PBE0@PBE predicts that a (010)-oriented monoclinic PbCd4S5 surface (C2/m, no. 12) (7.8 Å thick film) has a calculated VBM–CBM gap of 2.3 eV.
PBE predicts that rhombohedral RuCoAl4 (R-3m, no. 166) has an average DOS within approximately ±0.4 eV of the Fermi level of 0.509 states/eV per atom.
PET-OMat-S (machine-learned potential) predicts that the neutral V_Sb defect in CuAu-ordered In0.5Ga0.5Sb (P-4m2, no. 115) (pure-element reservoirs, 32-atom supercell) has a formation enthalpy of 1.9 eV.
PET-OMat-S (machine-learned potential) predicts that hexagonal La6TiVO12 (P-62m, no. 189) has a volume of 20 A^3/atom.